Calculated properties

BiAlO3 (Pbcm, orthorhombic) | DFT-HSE06 | theoretical smallest direct band-gap energy E_g,dir 4.42 eV